Relaxed structures from a DFT study of these cases:
- interstitial O in Os2Al3 (I4/mmm)
- interstitial O next to a vacancy of Al in Os2Al3 (I4/mmm)
- off-center O on Al's site in Os2Al3 (I4/mmm)
- off-center O on Os's site in Os2Al3 (I4/mmm)
- O at a vacancy of Os near Os on Al's site in Os2Al3 (I4/mmm)

They can include metastable forms and reference structures, such as a clean host or a free molecule. Learned potentials proposed many of the starting structures, and made any amorphous part.

A periodic cell (Al146OOs98), relaxed in r2SCAN:
245
Lattice="0 0 -14.1799 10.8683 -10.8683 7.09 -10.8683 -10.8683 -7.09" pbc="T T T"
Os -9.312 -9.312 -19.75
Os -9.31 -12.419 -19.72
Al -7.753 -13.973 -18.477
Al -7.745 -10.851 -18.486
Al -7.761 -7.76 -18.493
Al -6.205 -15.526 -16.959
Al -9.299 -12.399 -16.965
Al -6.206 -12.421 -16.957
Al -6.191 -9.296 -16.96
Al -6.21 -6.21 -16.954
Os -4.658 -13.975 -15.689
Os -7.749 -10.851 -15.703
Os -4.655 -10.862 -15.693
Os -7.758 -7.759 -15.692
Os -4.647 -7.751 -15.698
Os -4.645 -4.654 -15.701
Al -3.102 -15.529 -14.18
Al -9.276 -12.386 -14.221
Al -6.21 -12.394 -14.189
Al -3.104 -12.417 -14.181
Al -6.219 -9.322 -14.176
Al -3.103 -9.313 -14.183
Al -6.205 -6.206 -14.181
Al -3.118 -6.223 -14.165
Al 0.002 -6.226 -14.155
Al 0.009 -21.725 -14.147
Al 0.005 -3.111 -14.076
Os -1.553 -20.18 -12.661
Os -1.552 -17.077 -12.669
Os 1.555 -17.077 -12.668
Os -7.747 -13.969 -12.711
Os -4.654 -13.972 -12.67
Os -1.551 -13.97 -12.668
Os 1.558 -13.972 -12.667
Os -7.816 -10.883 -12.651
Os -4.669 -10.871 -12.665
Os -1.554 -10.869 -12.668
Os 1.56 -10.868 -12.668
Os -7.762 -7.762 -12.667
Os -4.67 -7.776 -12.668
Os -1.555 -7.769 -12.662
Os 1.556 -7.769 -12.662
Os -4.662 -4.661 -12.66
Os -1.555 -4.663 -12.63
Os 1.559 -4.664 -12.629
Os -1.553 -1.552 -12.636
Al 0 -21.728 -11.387
Al -3.107 -18.625 -11.402
Al 0 -18.626 -11.401
Al -6.212 -15.521 -11.407
Al -3.106 -15.523 -11.407
Al 0.001 -15.523 -11.406
Al 3.105 -15.527 -11.406
Al -6.219 -12.424 -11.403
Al -3.107 -12.42 -11.404
Al 0.002 -12.42 -11.405
Al 3.112 -12.421 -11.406
Al -6.233 -9.333 -11.404
Al -3.11 -9.321 -11.403
Al 0.001 -9.321 -11.404
Al 3.11 -9.321 -11.405
Al -6.214 -6.213 -11.403
Al -3.122 -6.229 -11.396
Al -0.001 -6.221 -11.387
Al 3.122 -6.228 -11.397
Al 0.003 -3.108 -11.366
Al 1.553 -20.178 -9.87
Al -4.664 -17.07 -9.873
Al -1.553 -17.069 -9.87
Al 1.555 -17.075 -9.868
Al -4.661 -13.974 -9.867
Al -1.553 -13.973 -9.866
Al 1.555 -13.973 -9.867
Al 4.65 -13.984 -9.856
Al -7.801 -10.9 -9.892
Al -4.666 -10.872 -9.868
Al -1.553 -10.869 -9.865
Al 1.555 -10.869 -9.866
Al 4.658 -10.866 -9.862
Al -7.763 -7.764 -9.864
Al -4.677 -7.782 -9.87
Al -1.553 -7.768 -9.868
Al 1.552 -7.768 -9.869
Al 4.675 -7.781 -9.869
Al -1.575 -4.675 -9.875
Al 1.579 -4.684 -9.879
Os -3.111 -18.62 -8.615
Os 0 -18.626 -8.61
Os -3.108 -15.524 -8.602
Os 0.001 -15.524 -8.603
Os 3.105 -15.527 -8.6
Os -6.225 -12.423 -8.612
Os -3.109 -12.422 -8.605
Os 0.002 -12.421 -8.604
Os 3.111 -12.422 -8.605
Os 6.224 -12.424 -8.608
Os -9.319 -9.329 -8.611
Os -6.223 -9.326 -8.608
Os -3.112 -9.318 -8.604
Os 0.001 -9.316 -8.599
Os 3.111 -9.319 -8.604
Os 6.231 -9.336 -8.616
Os -6.214 -6.215 -8.602
Os -3.122 -6.224 -8.613
Os 0.002 -6.205 -8.603
Os 3.123 -6.228 -8.613
Os 6.214 -6.216 -8.604
Os -3.105 -3.107 -8.582
Os 0.012 -3.117 -8.613
Os 3.1 -3.107 -8.603
Os 0.002 0 -8.582
Os -9.298 -12.417 -8.536
Al -1.546 -1.559 -7.169
Al 1.569 -20.164 -7.106
Al -1.558 -20.148 -7.117
Al -1.554 -17.079 -7.093
Al 1.552 -17.078 -7.093
Al -7.747 -13.975 -7.065
Al -4.663 -13.972 -7.094
Al -1.553 -13.974 -7.09
Al 1.553 -13.973 -7.09
Al 4.661 -13.977 -7.088
Al 7.752 -13.982 -7.057
Al -7.751 -10.856 -7.076
Al -4.66 -10.871 -7.093
Al -1.556 -10.87 -7.091
Al 1.555 -10.871 -7.09
Al 4.661 -10.869 -7.09
Al 7.756 -10.862 -7.069
Al -7.767 -7.769 -7.091
Al -4.652 -7.754 -7.087
Al -1.58 -7.764 -7.1
Al 1.574 -7.767 -7.1
Al 4.659 -7.765 -7.088
Al 7.764 -7.766 -7.09
Al -1.588 -4.697 -7.131
Al 1.592 -4.697 -7.126
Al 4.662 -4.679 -7.1
Os 0.007 -18.637 -5.584
Os -6.205 -15.529 -5.572
Os -3.106 -15.533 -5.578
Os -0.002 -15.531 -5.577
Os 3.103 -15.528 -5.578
Os -6.205 -12.419 -5.572
Os -3.105 -12.42 -5.578
Os -0.003 -12.422 -5.578
Os 3.104 -12.421 -5.579
Os 6.206 -12.42 -5.571
Os -6.198 -9.304 -5.578
Os -3.103 -9.304 -5.576
Os -0.002 -9.32 -5.58
Os 3.103 -9.315 -5.578
Os 6.204 -9.309 -5.579
Os -6.212 -6.211 -5.577
Os -3.09 -6.157 -5.561
Os -0.005 -6.226 -5.621
Os 3.091 -6.196 -5.569
Os 6.209 -6.209 -5.578
Al 1.463 -4.568 -4.415
Al -1.396 -4.546 -4.384
Al 1.441 -1.709 -4.384
Os -1.535 -1.57 -4.375
Al -1.542 -20.152 -4.285
Al 1.552 -20.17 -4.305
Al -1.553 -17.085 -4.316
Al 1.554 -17.079 -4.316
Al -4.652 -13.974 -4.315
Al -1.553 -13.976 -4.315
Al 1.549 -13.975 -4.316
Al 4.652 -13.974 -4.311
Al 7.755 -13.973 -4.298
Al -4.652 -10.864 -4.313
Al -1.553 -10.866 -4.314
Al 1.549 -10.868 -4.317
Al 4.652 -10.866 -4.312
Al 7.752 -10.857 -4.308
Al -1.549 -7.754 -4.314
Al 1.547 -7.761 -4.317
Al 4.646 -7.751 -4.314
Al -4.641 -7.741 -4.314
O 0.059 -3.164 -4.266
Al 0.01 -18.624 -2.766
Al -3.104 -15.528 -2.776
Al -0.001 -15.529 -2.777
Al 3.101 -15.529 -2.778
Al 6.204 -15.526 -2.78
Al -3.104 -12.421 -2.775
Al -0.001 -12.421 -2.776
Al 3.096 -12.421 -2.781
Al 6.212 -12.416 -2.778
Al 9.298 -12.403 -2.785
Al -3.102 -9.307 -2.778
Al 0 -9.313 -2.777
Al 3.096 -9.309 -2.783
Al 6.2 -9.305 -2.786
Al 9.31 -9.317 -2.778
Al -3.073 -6.172 -2.802
Al 0.01 -6.184 -2.773
Al 3.075 -6.18 -2.802
Al 3.079 -3.115 -2.773
Al -3.062 -3.114 -2.743
Al 0.009 -0.043 -2.743
Al 0.006 -3.111 -2.484
Os -1.552 -17.084 -1.515
Os 1.554 -17.079 -1.51
Os -1.552 -13.975 -1.514
Os 1.551 -13.975 -1.513
Os 4.652 -13.973 -1.52
Os -1.552 -10.865 -1.515
Os 1.551 -10.865 -1.512
Os 4.647 -10.863 -1.525
Os 7.748 -10.853 -1.489
Os 1.551 -7.754 -1.519
Os 4.646 -7.751 -1.527
Os -1.55 -7.748 -1.523
Os 4.648 -4.656 -1.519
Os -1.556 -4.676 -1.446
Os 1.573 -4.678 -1.439
Os -1.554 -1.552 -1.417
Al 0.004 -18.635 0.002
Al -0.001 -15.526 0
Al 3.104 -15.525 -0.003
Al 6.191 -15.542 -0.017
Al 0 -12.42 -0.001
Al 3.106 -12.42 -0.003
Al 6.174 -12.415 -0.027
Al -0.001 -9.311 -0.004
Al 3.105 -9.311 -0.006
Al 6.178 -9.283 -0.03
Al 3.12 -6.225 0.013
Al 6.206 -6.21 -0.006
Os 4.664 -13.981 1.506
Os 7.76 -13.933 1.512
Os 4.681 -10.867 1.509
Os 7.778 -10.884 1.489
Os 10.828 -10.866 1.512
Os 4.665 -7.77 1.515
Os 7.761 -7.786 1.509
Al 6.196 -15.525 2.785
Al 6.179 -12.431 2.805
Al 6.223 -9.328 2.779
Al 6.215 -6.216 2.775
Al 7.818 -10.924 4.315
Al 7.761 -7.763 4.318
Os 9.319 -9.329 5.572
